r2SCAN ΔSCF on r2SCAN+rVV10 geometries gives an O atom (in HO4Ru; bonded to Ru, and to Si of the surface; O-Ru 1.99 Å, O-surface Si 1.63 Å) of reacted RuO4 (split into HO3Ru (with H from the slab, on Si) and O (on Si)) on H–Si(110) (one Si–H bond per top-layer atom) (adsorbate coverage of 0.80 per nm²) (remark: its lab check passed, but had no case like this; other products may be lower) a binding energy Eb of the oxygen 1s level with respect to the vacuum level of the surface without adsorbates (calibrated to one measured line) of 533.69 eV.
PBEsol ΔSCF on r2SCAN+rVV10 geometries predicts that a surface O atom (bonded to 2 Hf, and to Mo of the adsorbate; 0.1 Å above the adsorbate-free surface's top heavy atom) beside intact adsorbed MoOCl4 on clean (-111) face of HfO₂ in the monoclinic phase (adsorbate coverage of 0.76 per nm²) (remark: its lab check passed, but had no case like this) has a binding energy Eb of the oxygen 1s level with respect to the vacuum level of the surface without adsorbates (calibrated to one measured line) of 536.33 eV and an EB(O 1s) − EB(substrate O 1s) of 0.68 eV.
HSE06 ΔSCF on r2SCAN+rVV10 geometries predicts that an O atom (bonded to W; one of 2 alike) of intact adsorbed WO2Cl2 on (101) surface of α-cristobalite SiO₂ with a single-silanol density of 4.9 nm⁻² (adsorbate coverage of 0.61 per nm²) (remark: its lab check passed, but had no case like this) has a binding energy Eb of the oxygen 1s level with respect to the vacuum level of the surface without adsorbates (calibrated to one measured line) of 537.35 eV and an EB(O 1s) − EB(substrate O 1s) of -0.60 eV.
PBEsol ΔSCF on r2SCAN+rVV10 geometries gives an O atom (bonded to H and C; donating 2 H bonds to O) of intact adsorbed acetylacetone (enol) on bare Cu2O(111) (coverage 0.81 per nm²) (remark: its lab check passed, but had no case like this; another termination may be more stable; the surface is metastable, as it has a lower form; includes a rearrangement of the slab; less sure, as electrons probably drifted into a level that the hole pulls down) a binding energy Eb of the oxygen 1s level with respect to the vacuum level of the surface without adsorbates (calibrated to one measured line) of 538.64 eV and an EB(O 1s) − EB(substrate O 1s) of 2.64 eV.
r2SCAN ΔSCF on r2SCAN+rVV10 geometries predicts that an O atom (bonded to C, and to Al of the surface) of intact adsorbed acetic acid on bare α-Al2O3(1-102) (coverage 0.82 per nm²) (remark: at best metastable, as a reacted form is lower) has a binding energy Eb of the oxygen 1s level with respect to the vacuum level of the surface without adsorbates (calibrated to one measured line) of 537.07 eV, an EB(O 1s) − EB(substrate O 1s) of 1.06 eV, an O 1s core-level shift excluding final-state screening, relative to the same line of the substrate of 0.45 eV and a core-hole screening contribution to the O 1s BE shift relative to the substrate signal of 0.61 eV.
PBEsol ΔSCF on r2SCAN+rVV10 geometries gives an O atom (bonded to Ru) of intact adsorbed RuO4 on clean In₀.₅Ga₀.₅As(110) slab (adsorbate coverage of 0.69 per nm²) (remark: its lab check passed, but had no case like this; the alloy is an ordered stand-in; a bond of the surface opens; less sure, as electrons probably drifted into a level that the hole pulls down) a binding energy Eb of the oxygen 1s level with respect to the vacuum level of the surface without adsorbates (calibrated to one measured line) of 536.00 eV.
HSE06 ΔSCF on r2SCAN+rVV10 geometries predicts that an O atom (bonded to H and O, and to Ti of the surface) of intact adsorbed H2O2 on surface-hydroxylated anatase TiO₂(001) (4.7 OH_t/nm²) (adsorbate coverage of 0.78 per nm²) (remark: the real surface's full reconstruction is left out; less sure, as electrons probably drifted into a level that the hole pulls down) has a binding energy Eb of the oxygen 1s level with respect to the vacuum level of the surface without adsorbates (calibrated to one measured line) of 540.38 eV and an EB(O 1s) − EB(substrate O 1s) of 4.63 eV.
r2SCAN ΔSCF on r2SCAN+rVV10 geometries predicts that a surface O atom (bonded to 2 Zr, and to Al of the adsorbate; accepting an H bond from O; 0.2 Å below the adsorbate-free surface's top heavy atom) beside the adsorbed product of the step O-H* + AlEt3 → O-AlEt2* + C2H6 on hydroxylated m-ZrO₂(001) at a bridging OH coverage of 7.5 nm⁻² (adsorbate coverage of 0.93 per nm²) (remark: its lab check passed, but had no case like this; the product may have lower forms) has a binding energy Eb of the oxygen 1s level with respect to the vacuum level of the surface without adsorbates (calibrated to one measured line) of 535.23 eV, an EB(O 1s) − EB(substrate O 1s) of 0.21 eV, an O 1s core-level shift excluding final-state screening, relative to the same line of the substrate of -0.16 eV and a core-hole screening contribution to the O 1s BE shift relative to the substrate signal of 0.37 eV.
r2SCAN ΔSCF on r2SCAN+rVV10 geometries predicts that a surface O atom (bonded to Ga and Zn, and to Sn of the adsorbate; 0.8 Å below the adsorbate-free surface's top heavy atom) beside the adsorbed product of the step O-SnBr3* + H2O → O-SnBr2(OH)* + HBr (earlier: SnBr4 binds at O-H and loses Br as HBr) on amorphous InGaZnO₄ surface with OH at an areal density of 6.9 nm⁻² (adsorbate coverage of 0.86 per nm²) (remark: its lab check passed, but had no case like this; one small patch, and a learned potential made the glass; the surface is metastable, as it has a lower form; the product may have lower forms) has a binding energy Eb of the oxygen 1s level with respect to the vacuum level of the surface without adsorbates (calibrated to one measured line) of 535.33 eV, an EB(O 1s) − EB(substrate O 1s) of 0.78 eV, an O 1s core-level shift excluding final-state screening, relative to the same line of the substrate of 0.35 eV and a core-hole screening contribution to the O 1s BE shift relative to the substrate signal of 0.43 eV.
HSE06 ΔSCF on r2SCAN+rVV10 geometries gives a surface O atom (bonded to H and Ta, and to Ta of the adsorbate; 2.2 Å below the adsorbate-free surface's top heavy atom) beside the adsorbed product of the step O-H* + Ta(NtBu)(NEt2)3 → O-Ta(NtBu)(NEt2)2* + HNEt2 on amorphous Ta₂O₅ surface with OH at an areal density of 4.7 nm⁻² (adsorbate coverage of 0.79 per nm²) (remark: its lab check passed, but had no case like this; one small patch, and a learned potential made the glass; the surface is metastable, as it has a lower form; the product may have lower forms) a binding energy Eb of the oxygen 1s level with respect to the vacuum level of the surface without adsorbates (calibrated to one measured line) of 536.11 eV and an EB(O 1s) − EB(substrate O 1s) of 0.80 eV.
PBEsol ΔSCF on r2SCAN+rVV10 geometries gives an O atom (bonded to 3 Ta of the surface; one of 3 alike) of reacted O3 (split into 3 × O (on Ta)) on clean (110) surface of tantalum (adsorbate coverage of 0.81 per nm²) (remark: other products may be lower) an O 1s core-level binding energy relative to EF (calibrated against one experimental peak) of 530.75 eV.
r2SCAN ΔSCF predicts that an O atom (bonded to 4 Al at 1.84 to 2.08 Å; 2.5 Å from the defect's centre; 4.4 Å into the amorphous Al2O3 from the electrode's outer plane) at an O vacancy (3.7 Å into the amorphous Al2O3 from the electrode's outer plane) in a stack of metal-insulator-metal stack (amorphous Al₂O₃, Mo(110) electrodes, O excess of 6.2 atoms/nm²) (remark: atoms' shifts narrowly missed their lab check; one small model of the interface; the stack has a lower, rebuilt form; the oxide's binding energies are probably too high) has an O 1s BE (vs. EF, calibrated to one measured line) of 533.18 eV.
PBEsol ΔSCF on r2SCAN+rVV10 geometries predicts that a surface O atom (bonded to Ir, and to Ti of the adsorbate; 0.7 Å above the adsorbate-free surface's top heavy atom) beside intact adsorbed TiF4 on p(2×2)-O/Ir(111) (0.25 ML, fcc hollow) (adsorbate coverage of 0.98 per nm²) (remark: its lab check passed, but had no case like this; partly dissociated, with a bond stretched by over 18%; a bond of the surface opens) has an O 1s core-level binding energy relative to EF (calibrated against one experimental peak) of 529.38 eV.
RPBE ΔSCF on r2SCAN+rVV10 geometries gives an O atom (bonded to C and Si; one of 3 alike) of intact adsorbed Si(OEt)4 on clean (111) surface of copper (adsorbate coverage of 0.67 per nm²) (remark: its lab check passed, but had no case like this) an O 1s core-level binding energy relative to EF (calibrated against one experimental peak) of 532.63 eV.
RPBE ΔSCF on r2SCAN+rVV10 geometries predicts that an O atom (in CO; bonded to C; one of 2 alike) of the adsorbed product of the step W(CO)5* → W(CO)4* + CO* (earlier: W(CO)6 dissociates at its bond to CO) on clean (111) surface of aluminum (adsorbate coverage of 0.91 per nm²) (remark: its lab check passed, but had no case like this; the product may have lower forms) has an O 1s core-level binding energy relative to EF (calibrated against one experimental peak) of 532.48 eV.
PBEsol ΔSCF on r2SCAN+rVV10 geometries predicts that a surface O atom (bonded to Ge, and to Al of the adsorbate; level with the adsorbate-free surface's top heavy atom) beside the adsorbed product of the step O-H* + AlMe3 → O-AlMe2* + CH4 on dimerized Ge(100) (2×1) fully covered by OH/H pairs, one per dimer, with the OH groups in line along one side of the row (adsorbate coverage of 0.78 per nm²) (remark: its lab check passed, but had no case like this; the product may have lower forms) has a binding energy Eb of the oxygen 1s level with respect to the vacuum level of the surface without adsorbates (calibrated to one measured line) of 534.40 eV.
HSE06 ΔSCF on r2SCAN+rVV10 geometries gives a surface O atom (bonded to H and Ga, and to Al of the adsorbate; 0.2 Å below the adsorbate-free surface's top heavy atom; one of 2 alike) beside the adsorbed product of the step O-H* + AlMe2(OiPr) → O-AlMe(OiPr)* + CH4 on (010) β-Ga₂O₃ hydroxylated to 5.8 bridging and 5.8 terminal OH/nm² (adsorbate coverage of 0.73 per nm²) (remark: its lab check passed, but had no case like this; the product may have lower forms) a binding energy Eb of the oxygen 1s level with respect to the vacuum level of the surface without adsorbates (calibrated to one measured line) of 537.12 eV and an EB(O 1s) − EB(substrate O 1s) of 1.37 eV.
HSE06 ΔSCF on r2SCAN+rVV10 geometries predicts that an O atom (bonded to 2 H, and to Ga of the surface) of intact adsorbed H2O on clean GaAs(110) slab (adsorbate coverage of 0.74 per nm²) (remark: its lab check passed, but had no case like this) has a binding energy Eb of the oxygen 1s level with respect to the vacuum level of the surface without adsorbates (calibrated to one measured line) of 538.57 eV.
r2SCAN ΔSCF on r2SCAN+rVV10 geometries gives a surface O atom (bonded to 2 H and Al; donating an H bond to Cl, donating an H bond to O; level with the adsorbate-free surface's top heavy atom) beside intact adsorbed ZrCl4 on AlN(0001) with H₂O adsorbed on a quarter of the first-layer Al atoms and OH on all the others (adsorbate coverage of 1.00 per nm²) (remark: its lab check passed, but had no case like this; the slab has an unscreened polarization field; the surface is metastable, as it has a lower form; partly dissociated, with a bond stretched by over 18%; the slab's own field lowers the top's lines by roughly 0.55 eV against the substrate's; a bond of the surface opens) a binding energy Eb of the oxygen 1s level with respect to the vacuum level of the surface without adsorbates (calibrated to one measured line) of 538.10 eV.
r2SCAN ΔSCF on r2SCAN+rVV10 geometries gives an O atom (in C2H5OZn; bonded to C and Zn, and to Zn of the surface) of the adsorbed product of the step O-ZnEt* + H2O2 → O-Zn(OEt)* + H2O (earlier: ZnEt2 binds at O-H and loses Et as C2H6) on hydroxyl-terminated wurtzite ZnO(0001) with bridging OH at a surface density of 5.6 nm⁻² (adsorbate coverage of 0.92 per nm²) (remark: its lab check passed, but had no case like this; the slab has an unscreened polarization field; the slab's own field lowers the top's lines by roughly 0.2 eV against the substrate's; the product may have lower forms) a binding energy Eb of the oxygen 1s level with respect to the vacuum level of the surface without adsorbates (calibrated to one measured line) of 534.16 eV, an EB(O 1s) − EB(substrate O 1s) of 0.89 eV and an O 1s core-level shift excluding final-state screening, relative to the same line of the substrate of 0.04 eV.
r2SCAN ΔSCF on r2SCAN+rVV10 geometries gives a surface O atom (bonded to 3 Ru, and to Ru of the adsorbate; 0.1 Å above the adsorbate-free surface's top heavy atom) beside reacted (benzene)(1,3-cyclohexadiene)ruthenium (split into C6H8Ru (on O and Ru) and C6H6 (with no bond to the surface)) on Ru(0001), with a quarter layer of O in hcp hollows (2×2) (coverage 0.99 per nm²) (remark: its lab check passed, but had no case like this; other products may be lower) an O 1s core-level binding energy relative to EF (calibrated against one experimental peak) of 530.63 eV.
r2SCAN ΔSCF on r2SCAN+rVV10 geometries predicts that a surface O atom (bonded to 3 In, and to Mo of the adsorbate; 0.3 Å below the adsorbate-free surface's top heavy atom) beside intact adsorbed MoO2Cl2 on clean (111) facet of bixbyite-structured In₂O₃ (adsorbate coverage of 0.56 per nm²) (remark: its lab check passed, but had no case like this; at best metastable, as a reacted form is lower) has a binding energy Eb of the oxygen 1s level with respect to the vacuum level of the surface without adsorbates (calibrated to one measured line) of 536.01 eV, an EB(O 1s) − EB(substrate O 1s) of 1.07 eV, an O 1s core-level shift excluding final-state screening, relative to the same line of the substrate of 0.95 eV and a core-hole screening contribution to the O 1s BE shift relative to the substrate signal of 0.12 eV.
HSE06 ΔSCF on r2SCAN+rVV10 geometries predicts that an O atom (in HO2; bonded to H and O) of reacted O2 (turned into HO2 (with H from the slab, on C)) on (000-1)-oriented 4H-SiC with all top-layer C atoms capped 1:1 by H (adsorbate coverage of 1.02 per nm²) (remark: other products may be lower; less sure, as electrons probably drifted into a level that the hole pulls down) has a binding energy Eb of the oxygen 1s level with respect to the vacuum level of the surface without adsorbates (calibrated to one measured line) of 536.27 eV.
LAK ΔSCF on r2SCAN geometries gives an O atom (bonded to 3 Hf at 2.04 to 2.13 Å; 2.0 Å from the defect's centre; 3.5 Å into the amorphous HfO2 from the electrode's outer plane) at interstitial H (1.6 Å into the amorphous HfO2 from the electrode's outer plane) in a stack of amorphous HfO₂ film with TiN(001) top and bottom electrodes (remark: atoms' shifts narrowly missed their lab check; one small model of the interface; the stack has a lower, rebuilt form; includes a wider rearrangement of the stack; atoms move off their sites; the oxide's binding energies are probably too high) an O 1s BE (vs. EF, calibrated to one measured line) of 531.09 eV.